Simulation summary

r2SCAN+rVV10 run on α-cristobalite SiO2(101) with 4.9 Q3 silanols (single Si-OH) per nm², reaction O-ZnCl* + H → O-Zn* + HCl (ligand's removal by a hydrogen atom; following O-H* + ZnCl2 → O-ZnCl* + HCl; the grafted Zn is bonded to one O and one OH of the surface), lateral cell area of 1.63 nm² finished: TS distance between the H and Cl atoms that become bonded = 1.49 Å, d(Zn–Cl) at the TS (bond cleaved) = 2.40 Å, lower bound on the TS imaginary frequency = 257 cm⁻¹